Computed values

rhombohedral BiSbSeTe$_{2}$ (#160)
functional: GLLB-SC
remark: doubtful: the gap is so narrow that the bands may be inverted
direction-averaged hole mass m$_{h}$ (harmonic mean): 0.098 m₀

W3S4Se2 (Cm)
functional: DFT (PBE)
direction-averaged hole mass m$_{h}$ (harmonic mean): 0.679 m₀